Within r2SCAN+SOC, GeSeS (space group P2/m) (on the lattice of SiSeS) is found to have a density of electronic states g(E) within roughly 0.2 eV on either side of the Fermi level of 0.092 states/eV per atom.
Within HISS, hexagonal Al3Cu2La (space group P6/mmm) is found to have a density of electronic states g(E) within roughly 0.2 eV on either side of the Fermi level of 0.242 states/eV per atom.
Within SCAN, tetragonal NiZrSi (space group P4/nmm) is found to have a density of electronic states g(E) within roughly 0.2 eV on either side of the Fermi level of 0.555 states/eV per atom.
Within r²SCAN, Zn3Cd (space group R-3m) (remark: doubtful) is found to have a density of electronic states g(E) within roughly 0.2 eV on either side of the Fermi level of 0.331 states/eV per atom and an avg. Fermi velocity v_F of 10.75 10⁵ m/s.
Hf2VSSe5 (space group P3m1) was studied in r2SCAN+rVV10, where its density of electronic states g(E) within roughly 0.2 eV on either side of the Fermi level equals 0.253 states/eV per atom, its spin polarization ratio near the Fermi energy equals 73.99 % and its maximum site-projected spin moment equals 1.446 μB.
Within MS-PBEl, tetragonal LiTiHf (space group P4/nmm) is found to have a density of electronic states g(E) within roughly 0.2 eV on either side of the Fermi level of 0.984 states/eV per atom.
orthorhombic InGa3PBi3 (space group Amm2) was studied in HSE, where its density of electronic states g(E) within roughly 0.2 eV on either side of the Fermi level equals 0.114 states/eV per atom.
trigonal Ag2Rh3Sb (space group P-3m1) was studied in HSE12s+SOC, where its density of electronic states g(E) within roughly 0.2 eV on either side of the Fermi level equals 0.527 states/eV per atom.
Within LDA, tetragonal AlNi2Pd (space group P4/mmm) (at 2.5 GPa) is found to have a density of electronic states g(E) within roughly 0.2 eV on either side of the Fermi level of 1.105 states/eV per atom, an avg. Fermi velocity v_F of 2.348 10⁵ m/s, a spin polarization ratio near the Fermi energy of -10.20 % and a maximum site-projected spin moment of 0.110 μB.
Within N12, tetragonal AgPdCaSi2 (space group I-4m2) is found to have a density of electronic states g(E) within roughly 0.2 eV on either side of the Fermi level of 0.423 states/eV per atom.
tetragonal Cr2Ba2OSe2F2 (space group I4/mmm) was studied in GGA-PBEsol (remark: not the ground state), where its density of electronic states g(E) within roughly 0.2 eV on either side of the Fermi level equals 0.350 states/eV per atom, its spin polarization ratio near the Fermi energy equals 61.14 %, its VRH shear modulus G equals 32.82 GPa, its E_VRH equals 83.82 GPa, its stiffness matrix element C11 equals 112.5 GPa and its stiffness matrix element C12 equals 58.49 GPa.
trigonal Ga2Cu2Ge (space group P-3m1) (on the lattice of Rh2Ga2Ge) was studied in HSE, where its density of electronic states g(E) within roughly 0.2 eV on either side of the Fermi level equals 0.278 states/eV per atom.
cubic WNb (space group Fd-3m) was studied in HSE, where its density of electronic states g(E) within roughly 0.2 eV on either side of the Fermi level equals 0.637 states/eV per atom and its avg. Fermi velocity v_F equals 7.617 10⁵ m/s.
Within r²SCAN, V6Pd2CuAu (space group Amm2) is found to have a density of electronic states g(E) within roughly 0.2 eV on either side of the Fermi level of 0.806 states/eV per atom.
Rh3Cu2In (space group P4/mmm) was studied in r²SCAN, where its density of electronic states g(E) within roughly 0.2 eV on either side of the Fermi level equals 0.831 states/eV per atom, its spin polarization ratio near the Fermi energy equals -42.70 %, its maximum site-projected spin moment equals 0.898 μB, its unscreened plasma energy averaged over polarisation directions equals 5.036 eV, its in-plane Drude plasma frequency equals 5.160 eV and its free-carrier plasma energy in the c direction equals 4.777 eV.
Within r2SCAN+SOC, tetragonal CaLaSi4 (space group I-4m2) (on the lattice of SrCaSi4) is found to have a density of electronic states g(E) within roughly 0.2 eV on either side of the Fermi level of 0.346 states/eV per atom.